{"compound": "V8Mo3WNi4", "space_group": "I4/mmm", "method": "HSE12", "remark": "doubtful: the cell isn't fully relaxed", "V/N [Å³ per atom]": 13.0}
{"compound": "PtCo2RuAl4", "space_group": "I4/mmm", "method": "r²SCAN", "formation energy from the elements [eV atom⁻¹]": -0.75}